ScGaAlN3 (I4mm), +4.5% biaxial strain in the (110) plane / PBE0 / calculated lowest direct band-gap energy E_dir: 2.839 eV